{"compound": "tetragonal Mg3ZrAu4", "space_group": "#123", "method": "r²SCAN", "magnitude of ms(Zr) with SOC [μB]": 0.46}